DFT results

Cu vacancy in BaCu2GeS4 (space group P3121) (in the growth that favours it most) was studied in r2SCAN with HSE06 band edges, where its energy of defect formation with the Fermi level at the gap centre equals 0.09 eV.